DFT results

With r²SCAN+D3(BJ), we obtain for aluminum replacing gallium (Al_Ga) (site 1 of 3) in orthorhombic As2 Ga3 In3 Sb4 in #25 (1 in 6) a substitutional energy of 0.0 eV.
With MN15-L, we obtain for Fr2WOCl5 in I4mm a density of states within about 0.4 eV of the Fermi energy of 0.296 states/eV per atom.
Calculations on the (100) surface of tetragonal Ag3 Hf1 in #129 (9.6 Å film) with HSE06 (remark: doubtful: it includes the strain energy of another functional's geometry) yield an E_surf of 1.3 J/m2.
Calculations on monoclinic Ag1 Hg1 Li1 Se4 Si1 in #7 with PET-MAD-S 1.6 (machine-learned potential) yield a VRH shear modulus G of 13.35 GPa, a Hill-averaged Young's modulus of 36.10 GPa, a highest phonon frequency at q = 0 for the cell used in the calculation of 419.2 cm^-1, a mixing energy relative to Li2HgSiSe4 and Ag2HgSiSe4 in the Pmn21 structure of 1.054 meV atom⁻¹, a Poisson's ratio (Hill) of 0.352 and a longitudinal wave velocity of the polycrystalline aggregate of 3.273 km/s.
With r²SCAN+D3(BJ)-ATM+SOC, we obtain for Cs5KH4F2 in C2/m a formation energy of -1.2 eV atom⁻¹.
Calculations on the (110) surface of tetragonal Mn1 Sn4 Te5 in #79 (6.9 Å film) with r²SCAN+rVV10 (remark: not the ground state; doubtful: it includes the strain energy of another functional's geometry) yield an E_surf of 0.4 J/m2.
Calculations on the (001) surface of monoclinic Al2 Pd5 in #15 (3.6 Å film) with r²SCAN yield a mean nearest-neighbor separation of 2.416 Å, a vertical distance between the film's topmost and bottommost nuclei of 2.911 Å and a shortest interatomic distance d_min of 2.318 Å.
With r²SCAN, we obtain for the (110) surface of tetragonal Ir3 Rh2 in #139 (7.6 Å film) a density of states within about 0.2 eV of the Fermi energy of 1.577 states/eV per atom.
Calculations on the (11-20) surface of trigonal Bi1 Ca1 I6 K1 in #149 (3.9 Å film) with HSE06 yield a mean nearest-neighbor separation of 2.996 Å, a vertical distance between the film's topmost and bottommost nuclei of 3.694 Å and a shortest interatomic distance d_min of 2.896 Å.
With PBEsol, we obtain for hexagonal Ca1 Cu2 Si1 in #194 a c33 of 104.7 GPa, a c44 of 22.46 GPa, a Poisson's ratio (Hill) of 0.255, a longitudinal wave velocity of the polycrystalline aggregate of 5.301 km/s, a transverse elastic wave velocity in the polycrystal of 3.040 km/s and a Debye temperature Θ_D from the average sound velocity of 388.1 K.
Calculations on orthorhombic In3 Ir1 in #63 with r²SCAN yield a length of lattice vector a of 3.985 Å, a length of lattice vector b of 9.628 Å, a c-axis length of 8.717 Å, a ρ of 10.66 g/cc, a mean nearest-neighbor separation of 2.771 Å and a shortest interatomic distance d_min of 2.770 Å.
Calculations on the (001) surface of orthorhombic In2 Sc1 Zn1 in #63 (7.4 Å film) with r²SCAN yield a mean nearest-neighbor separation of 2.919 Å, a vertical distance between the film's topmost and bottommost nuclei of 5.296 Å and a shortest interatomic distance d_min of 2.843 Å.